Calculated properties

When sodium ferrite (Pna2₁) (transition: Néel) is calculated with r2SCAN linear response, the paramagnetic Curie temperature θ_p from linear-response theory is -1364 K, the magnon band width W_mag (linear-response method) is 163 meV and the linear-response magnon speed is 49.0 km/s.

We ran PBE+U linear response on Rb₃VNF₅ (I4/m) (transition: Néel) and found that its paramagnetic Curie temperature θ_p from linear-response theory is -842 K.

We ran r2SCAN linear response on LiCu₃O₄ (P1̄) and found that its paramagnetic Curie temperature θ_p from linear-response theory is -45 K.

When Cs₂NbVBr₆ (P3̄m1) (transition: Néel) is calculated with r2SCAN linear response, the paramagnetic Curie temperature θ_p from linear-response theory is -456 K.

When MnCo₃C (Pm3̄m) (transition: Curie) is calculated with PBE linear response, the paramagnetic Curie temperature θ_p from linear-response theory is 299 K and the magnon band width W_mag (linear-response method) is 495 meV.

When KPdF3 (Pm-3m) (transition: Néel) is calculated with r2SCAN linear response, the paramagnetic Curie temperature θ_p from linear-response theory is -1041 K, the magnon band width W_mag (linear-response method) is 387 meV and the linear-response magnon speed is 145.4 km/s.

When Fe3O4 (I41/amd) (transition: Curie) is calculated with PBE+U linear response, the paramagnetic Curie temperature θ_p from linear-response theory is -538 K, the magnon band width W_mag (linear-response method) is 89 meV and the spin-wave stiffness D from linear response is 152 meV Å².

When Mn3Ni8Cu2Ga3 (Pmmm) (transition: Curie) is calculated with PBE linear response, the paramagnetic Curie temperature θ_p from linear-response theory is 486 K, the magnon band width W_mag (linear-response method) is 89 meV and the spin-wave stiffness D from linear response is 337 meV Å².

When SrCoI₄ (I4₁/a) (transition: Néel) is calculated with r2SCAN linear response, the paramagnetic Curie temperature θ_p from linear-response theory is -26 K.

We ran PBE linear response on Sc₂MnGa₆ (Fm3̄m) (transition: Curie) and found that its paramagnetic Curie temperature θ_p from linear-response theory is 678 K and its magnon band width W_mag (linear-response method) is 240 meV.

We ran r2SCAN linear response on PdTiF6 (R-3) (transition: Néel) and found that its paramagnetic Curie temperature θ_p from linear-response theory is -38 K, its magnon band width W_mag (linear-response method) is 9 meV and its linear-response magnon speed is 5.9 km/s.

We ran r2SCAN linear response on YFe₂Co₃ (P6/mmm) (transition: Curie) and found that its paramagnetic Curie temperature θ_p from linear-response theory is 2484 K, its magnon band width W_mag (linear-response method) is 1034 meV and its spin-wave stiffness D from linear response is 847 meV Å².

We ran r2SCAN linear response on MnWI₅ (Ama2) (transition: Néel) and found that its paramagnetic Curie temperature θ_p from linear-response theory is -350 K.

When ScHfFe₄ (F4̄3m) (transition: Curie) is calculated with PBE linear response, the paramagnetic Curie temperature θ_p from linear-response theory is 1143 K, the magnon band width W_mag (linear-response method) is 563 meV and the spin-wave stiffness D from linear response is 586 meV Å².

When Sr₄CrOsTc₂O₁₂ (P4/m) (transition: Curie) is calculated with PBE linear response, the paramagnetic Curie temperature θ_p from linear-response theory is -764 K and the magnon band width W_mag (linear-response method) is 275 meV.

When CuMnWS₄ (P4̄2c) (transition: Néel) is calculated with r2SCAN linear response, the paramagnetic Curie temperature θ_p from linear-response theory is 408 K, the magnon band width W_mag (linear-response method) is 124 meV and the linear-response magnon speed is 10.5 km/s.